First-principles data

| Formula | Symmetry | Case | Method | Remark | Surface energy γ [J/m^2] | measured |
|---|---|---|---|---|---|---|
| orthorhombic TiNiSi | - | (010)-oriented surface, 3.6 Å film | LDA | doubtful: it includes the strain energy of another functional's geometry | 2.75 | - |
| In2NP | P3m1 | (11-20)-oriented surface, 3.9 Å film | PET-OMAD-S (machine-learned potential) | - | 0.47 | - |
| ordered Hf0.5Zr0.5C | P4/mmm | (110)-oriented surface, 4.7 Å film | PET-OMAD-S (machine-learned potential) | - | 1.84 | - |
| BaSn | Cmcm | (001)-oriented surface, 14.2 Å film | SevenNet-l3i5 (machine-learned potential) | - | 0.31 | - |
| LuIn3 | Pm-3m | (111)-oriented surface, 7.8 Å film | PET-OMAD-S (machine-learned potential) | - | 0.69 | - |
| aluminium (Al) | - | (110)-oriented surface, 17.0 Å film | GGA-PBE | doubtful: it includes the strain energy of another functional's geometry | 1.03 | Al (Fm-3m): mean surface energy 1.08 J/m² (solid at melting point) |
| ordered PbSe0.8Te0.2 | C2/m | (100)-oriented surface, 18.9 Å film | PET-OMat-S (machine-learned potential) | - | 0.32 | - |
| RuNiAl2 | P4/mmm | (110)-oriented surface, 4.2 Å film | PET-OMat-S (machine-learned potential) | - | 1.96 | - |
| BeTe | F-43m | (110) surface, 9.9 Å film | GGA-PBE | doubtful: it includes the strain energy of another functional's geometry | 0.41 | - |
| MnS | Fm-3m | (001) surface, 7.4 Å film | SevenNet-0 (machine-learned potential) | not the ground state | 0.34 | - |
| RuCuAl2 | P4/mmm | (110)-oriented surface, 6.4 Å film | MACE-MPA-0 (machine-learned potential) | - | 1.64 | - |
| TiTaSi4 | C2/m | (110) surface, 6.9 Å film | r²SCAN | doubtful: it includes the strain energy of another functional's geometry | 1.88 | - |
| tetragonal germanium oxide | - | (001)-oriented surface, 5.8 Å film | r²SCAN | doubtful: it includes the strain energy of another functional's geometry | 1.50 | - |
| gold (Au) | - | (111)-oriented surface, 7.1 Å film | EAM (force field) | - | 0.79 | Au (Fm-3m): mean surface energy 1.39 J/m² (at the melting point) |
| ordered In0.2Ga0.4Al0.4As | R3m | (11-20)-oriented surface, 4.1 Å film | PET-OMAD-S (machine-learned potential) | - | 0.57 | - |
| CoNiGeSi | Pmc21 | (010) surface, 17.4 Å film | GGA-PBEsol | - | 2.41 | - |